When an O atom (bonded to 2 Ga and 2 Zn; to 2 Ga and 1 Zn without the defect; 2.88 Å from the defect) at an O vacancy (charge 0; the missing O was bonded to 1 In, 1 Ga and 1 Zn; nearest metals In at 1.4 Å, Ga at 1.4 Å, Zn at 2.6 Å, Zn at 3.4 Å and Zn at 3.5 Å) in amorphous InGaZnO4 of low density (5.24 g/cm³) is calculated with r2SCAN meta-GGA (remark: such values missed their lab check; a learned potential made the glass), the ¹⁷O quadrupole coupling constant (C_Q) is 3.65 MHz and the quadrupolar asymmetry parameter η_Q is 0.86.